Calculated properties

| formula | symmetry | system | method | remark | density of broken bonds [per nm²] | longitudinal elastic stiffness along the plane's normal [GPa] |
|---|---|---|---|---|---|---|
| SiO2 | P3121 | cleavage on the (01-11) plane, α-quartz structure, cut between atomic planes 0.94 Å apart, with O outermost on both sides | DFT (r2SCAN) | the indices depend on the axes' setting, which may be turned 180° about c from the usual one | 5.9 | 132 |